Computed values

We ran MACE-MPA-0 (machine-learned potential) on Ni3Al3Ga intermetallic (#166) and found that its ΔEf is -0.48 eV/atom.

We ran r2SCAN+SOC on the (110) face of Sc2HfCu intermetallic (#123) (6.7 Å thin film) and found that its calculated band gap is 0.00 eV.

We ran GGA-PBEsol on neutral interstitial Cu in CuNiIrS4 (copper nickel iridium sulfide) (#74) (supercell size: 28 atoms) and found that its maximum change in position of a host atom is 0.238 Å.

When As substituting for P in Ga3NP2 (Imm2) (1 in 10) is calculated with HSE, the calculated largest energy gap near the Fermi level is 1.046 eV and the calculated E_LUMO − E_HOMO is 1.046 eV.

We ran PET-OMat-S (machine-learned potential) on BeAg2GeTe4 (Fmm2) and found that its average volume per atom is 29.6 Å3/atom.

When Sc8AsPBi6 (#71) is calculated with r²SCAN, the electronic density of states near the Fermi level (within about 0.4 eV) is 0.213 states/eV per atom and the formation energy referenced to the Cmmm phases of Sc4AsBi3 and Sc4PBi3 is 0.497 meV atom⁻¹.

We ran DFT-LDA on a neutral Pd vacancy (next to 2 In, 8 Pd and 2 Ti) in TiPd6In (P4/mmm) (32-atom cell) and found that its electronic density of states near the Fermi level (within about 0.4 eV) is 0.461 states/eV per atom.

We ran r²SCAN on HgZn7S7Te (#6) and found that its ΔEf is -0.81 eV/atom.

We ran r²SCAN on the (101) surface of TaNb9 (P4/mmm) (9.6 Å film) and found that its electronic density of states near the Fermi level (within about 0.2 eV) is 1.062 states/eV per atom.

When neutral Sn on the Se site (next to 2 Sn and 1 Ti) in Ti2Sn2S5Se3 (#8) (supercell size: 24 atoms) is calculated with HSE, the calculated E_LUMO − E_HOMO is 0.172 eV.

We ran r²SCAN on Y6Ir3CoNi2Zn3 (Imm2) and found that its ΔEf is -0.63 eV/atom.

We ran GGA-PBEsol on the (10-10) face of YIrBi intermetallic (#189) (13.1 Å thin film) and found that its electronic density of states near the Fermi level (within about 0.2 eV) is 0.570 states/eV per atom.

When the (001) surface of Pt3Sn4 (C2/m) (5.4 Å film) is calculated with r2SCAN+SOC (remark: doubtful), the electronic density of states near the Fermi level (within about 0.2 eV) is 0.594 states/eV per atom.

We ran MACE-MPA-0 (machine-learned potential) on a neutral N vacancy (site 2 of 3) in In6N5As (Cm) (36-atom cell, from the pure elements) and found that its formation enthalpy is 0.74 eV.

We ran DFT-LDA on In substituting for W in MoPt2-type WPt2 (1 out of 9) and found that its electronic density of states near the Fermi level (within about 0.4 eV) is 0.531 states/eV per atom.

When the (010) face of Co2AgCu2Al5 intermetallic (#8) (8.0 Å thin film) is calculated with HSE12s, the calculated band gap is 0.00 eV.

When an orthorhombic PtSi(001) slab (5.9 Å thin film) is calculated with PET-OMAD-S (machine-learned potential), the surface energy γ is 1.62 J/m^2.

When Au substituting for Pd (next to 7 Al, 1 Hf and 6 Pd) in HfPd3Al2 (P-3m1) (1 in 18) is calculated with r²SCAN, the lattice constant a is 4.443 Å, the unit-cell parameter c is 11.04 Å, the average distance from the dopant site to its 14 nearest neighbors is 2.901 Å and the relative variation of the volume per atom is 0.575 %.

When neutral interstitial Se in LiHSe (#9) (72-atom simulation cell, with respect to the elemental phases) is calculated with GGA-PBEsol, the formation enthalpy is 0.69 eV.

When SrScSn intermetallic (#129) is calculated with GGA-PBEsol, the ΔEf is -0.61 eV/atom.

When Ta3Nb4Mo intermetallic (#229) is calculated with GGA-PBEsol, the average volume per atom is 17.3 Å3/atom.

We ran SevenNet-l3i5 (machine-learned potential) on Ca substituting for Pt in 1T-PtS2 (#164) (1 out of 9) (remark: doubtful: it includes the strain energy of another functional's geometry) and found that its ΔE_sub is -1.47 eV.

When neutral interstitial Al in Al2SnWO8 (aluminum tin tungsten oxide) (#8) (supercell size: 36 atoms) is calculated with r²SCAN (remark: doubtful), the net magnetic moment of the simulation cell (spin only) is 0.000 μ_B and the highest spin moment of any atom is 0.000 μ_B.

When the (100) surface of ScTaGa (P4/nmm) (9.7 Å film) is calculated with r2SCAN+D3(BJ)-ATM, the surface energy γ is 2.27 J/m^2.